First-principles data

Within r2SCAN with HSE06 band edges, Ga_Cd in AgCd2GaS4 (Pmn21, no. 31) (remark: further charges may be stable) is found to have a transition level above valence band (+1/0) of 2.19 eV and a transition level below conduction band (+1/0) of 0.03 eV.

A nearest-neighbor Y_Ge–N_O pair in quartz-type GeO2 was studied in PBE0 (remark: N_O–Y_Ge(+3) can rearrange into a lower defect; N_O–Y_Ge(+3) may not be converged; N_O–Y_Ge can rearrange into a lower defect; the host may rearrange around N_O–Y_Ge(+2); a lower state of N_O–Y_Ge(+3) may be missing), where its transition level above valence band (+3/+2) equals 0.53 eV.

Within HSE06, Sn_In in chalcopyrite In0.5Ga0.5P (I-42d, no. 122) (remark: further charges may be stable) is found to have a transition level above valence band (+1/0) of 1.95 eV and a transition level below conduction band (+1/0) of 0.01 eV.

Within HSE06, Mg_Si in akimotoite (MgSiO3) (remark: further charges may be stable) is found to have a transition level above valence band (-1/-2) of 2.01 eV and a transition level below conduction band (-1/-2) of 6.12 eV.

Va_N in chalcopyrite BeGeN2 was studied in r2SCAN with HSE06 band edges, where its transition level above valence band (+1/0) equals 3.13 eV, its transition level below conduction band (+1/0) equals 1.33 eV, its transition level above valence band (0/-1) equals 3.83 eV and its transition level below conduction band (0/-1) equals 0.63 eV.

Within DD-RSH-CAM, Va_O in Al4GeO8 (C2/m, no. 12) (site 4i at 0.36 0 0.54) (remark: further charges may be stable) is found to have a transition level above valence band (+2/0) of 5.39 eV and a transition level below conduction band (+2/0) of 2.74 eV.

Si vacancy in Cu2MgSiSe2S2 (Fmm2) was studied in HSE06, where its transition level above valence band (-1/-2) equals 1.18 eV, its transition level below conduction band (-1/-2) equals 1.23 eV, its transition level above valence band (-2/-3) equals 1.40 eV, its transition level below conduction band (-2/-3) equals 1.01 eV, its transition level above valence band (-3/-4) equals 2.37 eV and its transition level below conduction band (-3/-4) equals 0.04 eV.

Within DD-RSH-CAM, Al_Mg in BaMg5Bi4 (P-3m1, no. 164) (site 2d at 1/3 2/3 0.2) is found to have a transition level above valence band (+1/0) of 0.56 eV and a transition level below conduction band (+1/0) of 0.00 eV.

N vacancy in Zr2N2Se (P63/mmc) was studied in r2SCAN with HSE06 band edges (remark: further charges may be stable), where its transition level above valence band (+3/+2) equals 0.17 eV, its transition level below conduction band (+3/+2) equals 0.99 eV, its transition level above valence band (+2/+1) equals 0.46 eV, its transition level below conduction band (+2/+1) equals 0.69 eV, its transition level above valence band (+1/0) equals 1.14 eV and its transition level below conduction band (+1/0) equals 0.01 eV.

C_O in PbB4O7 (Pmn21, no. 31) (site 4b at 0.22 0.87 0.32) was studied in HSE06 (remark: further charges may be stable), where its transition level above valence band (+4/+2) equals 1.33 eV, its transition level below conduction band (+4/+2) equals 4.30 eV, its transition level above valence band (+2/0) equals 1.79 eV, its transition level below conduction band (+2/0) equals 3.84 eV, its transition level above valence band (0/-1) equals 1.97 eV and its transition level below conduction band (0/-1) equals 3.65 eV.

P_Si in Ag2CdSiTe2Se2 (C2, no. 5) was studied in HSE06 (remark: further charges may be stable), where its transition level above valence band (+1/-1) equals 0.99 eV and its transition level below conduction band (+1/-1) equals 0.34 eV.

Within r2SCAN with HSE06 band edges, S_N in Sr7GeN6 (Pbcn, no. 60) (site 8d at 0.17 0.09 1.0) is found to have a transition level above valence band (+1/0) of 2.14 eV and a transition level below conduction band (+1/0) of 0.01 eV.